Simulation summary

With DFT-PBEsol, we obtain for MnZr2B4 in Immm a ΔE_f of -0.51 eV/atom. Calculations on Ba2TlSbO6 in I4/m with DFT-r2SCAN yield a m_e* of 0.30 mₑ. With BEEF-vdW, we obtain for Ga3YN4 in Pmm2 an average volume per atom of 13.4 Å^3/atom. With Stillinger-Weber (force field), we obtain for Cd3HgZn2Te6 in P3m1 an elastic stiffness coefficient c44 of 15.60 GPa, a ν_H of 0.321, a longitudinal sound speed in the polycrystalline material of 3.399 km/s, a transverse sound velocity v_t of the polycrystalline aggregate of 1.746 km/s and a θ_D from elastic constants of 183.5 K. With DFT-r2SCAN, we obtain for PdK2S2 in Immm a cell length a of 3.615 Å, a b-axis lattice constant of 7.143 Å, a unit-cell parameter c of 9.364 Å, a theoretical density of 3.417 g/cm3 and an average distance from each atom to its closest neighbor of 2.729 Å. With DFT-PBEsol, we obtain for Zn2CdMgSeS3 in Cm a ΔE_f of -0.88 eV/atom. Calculations on CdCu2I4 in I-42m with PET-MAD-S 1.6 (machine-learned potential) yield an average volume per atom of 32.9 Å^3/atom. With DFT-r2SCAN, we obtain for CdZn3Cu2Ru2 in Fmmm ((001)-plane biaxial strain: +1%) a longest Zn–X distance (X = first-shell neighbor) of 2.846 Å and an out-of-plane strain ε_⊥ for the (001) orientation of -0.894 %. Calculations on Zn3STe2 in P-3m1 with MS-B86bl yield a ΔE_f of -0.17 eV/atom. With DFT-r2SCAN, we obtain for Cu2Sr2SiGe in P-6m2 an average volume per atom of 23.0 Å^3/atom. Calculations on InLiO2 in R-3m with DFT-r2SCAN (remark: doubtful) yield a hole effective mass m_h* harmonically averaged over directions of 1.165 mₑ. Calculations on HgZnTe2 in P3m1 ((11-20)-plane biaxial strain: +3%) with SevenNet-l3i5 (machine-learned potential) yield an energy difference ΔE with respect to the unstrained lattice of 11.45 meV/atom and an average of the two in-plane principal stresses (tension taken as positive) of 1.838 GPa.